{"formula": "copper(001) on TiO2-terminated strontium titanate (001) (cubic perovskite structure)", "xc": "r²SCAN+rVV10 with HSE06 band edges", "φBn [eV]": 0.242}
{"formula": "PrPt2(110) [Fd-3m]/gallium arsenide (110) [F-43m] contact", "xc": "r²SCAN+rVV10 with HSE06 band edges", "remark": "this method failed a lab check: a barrier's change between two metals on one substrate; 4f levels left out", "φBn [eV]": 0.836, "φBp [eV]": 0.469}
{"formula": "molybdenum(111) [Im-3m]/zinc sulfide (111)A [F-43m] contact, coincidence cell 2", "xc": "r²SCAN+rVV10 with HSE06 band edges", "remark": "this method failed a lab check: a barrier's change between two metals on one substrate", "φBn [eV]": 0.916, "φBp [eV]": 2.49}
{"formula": "antimony(0001) [R-3m]/lead fluoride (111) [Fm-3m] contact", "xc": "r²SCAN+rVV10 with HSE06 band edges", "remark": "this method failed a lab check: a barrier's change between two metals on one substrate", "φBn [eV]": 1.72, "φBp [eV]": 3.71}
{"formula": "molybdenum ditelluride (001) [P21/m]/BaMg2Sb2(10-11) [P-3m1] contact", "xc": "r²SCAN+rVV10 with HSE06 band edges", "remark": "this method failed a lab check: a barrier's change between two metals on one substrate", "φBn [eV]": 1.26, "φBp [eV]": -0.0911}
{"formula": "hafnium carbide (100) [Fm-3m]/calcium oxide (100) [Fm-3m] contact", "xc": "r²SCAN+rVV10 with HSE06 band edges", "remark": "this method failed a lab check: a barrier's change between two metals on one substrate", "φBn [eV]": 1.67, "φBp [eV]": 3.64}
{"formula": "cadmium(0001) [P63/mmc]/potassium telluride (111) [Fm-3m] contact", "xc": "r²SCAN+rVV10 with HSE06 band edges", "remark": "this method failed a lab check: a barrier's change between two metals on one substrate", "φBn [eV]": 0.783, "φBp [eV]": 2.00}
{"formula": "CuZn(110)/monolayer palladium diselenide contact", "xc": "r²SCAN+rVV10 with HSE06 band edges", "remark": "the sheet didn't stay whole; this method failed a lab check: a barrier's change between two contacts, against spectra", "φBn [eV]": 1.19, "φBp [eV]": 1.06}
{"formula": "thorium(111) [Fm-3m]/aluminum nitride (0001)A [P63mc] contact", "xc": "r²SCAN+rVV10 with HSE06 band edges", "remark": "this method failed a lab check: a barrier's change between two metals on one substrate", "φBn [eV]": 2.61, "φBp [eV]": 3.04}
{"formula": "monolayer Sb2Te3 on VTe2", "xc": "r²SCAN+rVV10 with HSE06 band edges", "remark": "this method failed a lab check: a barrier's change between two contacts, against spectra", "φBn [eV]": 0.308, "φBp [eV]": 0.426}
{"formula": "antimony(0001) on zirconia(100) (polar orthorhombic hafnia structure)", "xc": "r²SCAN+rVV10 with HSE06 band edges", "φBn [eV]": 1.72}
{"formula": "antimony in contact with gallium arsenide (110)", "xc": "r²SCAN with HSE06 band edges", "remark": "this method failed a lab check: a barrier's change between two contacts on one III–V crystal; this method failed a lab check: a barrier's change between two nitrides or other such compounds on Si or Ge", "φBn [eV]": 0.605, "φBp [eV]": 0.621, "expt.": "Sb on GaAs: Schottky barrier for electrons = 0.86 eV (300 K, n-type), Schottky barrier for holes = 0.58 eV (p-type, 0.4 ML Ga interlayer)"}
{"formula": "Fm-3m Cu(111) on P63/mmc BN(0001), fit 2", "xc": "r²SCAN+rVV10 with HSE06 band edges", "remark": "this method failed a lab check: a barrier's change between two metals on one substrate", "φBn [eV]": 2.92, "φBp [eV]": 2.60}
{"formula": "Rh2Si in contact with SiGe(110)", "xc": "r²SCAN with HSE06 band edges", "φBn [eV]": 0.536, "φBp [eV]": 0.499}
{"formula": "Pnma Nb2C(100) on R-3m BaGeF6(11-20), fit 2", "xc": "r²SCAN+rVV10 with HSE06 band edges", "remark": "this method failed a lab check: a barrier's change between two metals on one substrate", "φBn [eV]": 0.804, "φBp [eV]": 7.75}
{"formula": "copper(100)/monolayer platinum diselenide contact", "xc": "r²SCAN+rVV10 with HSE06 band edges", "remark": "this method failed a lab check: a barrier's change between two contacts, against spectra", "φBn [eV]": 0.934, "φBp [eV]": 0.807}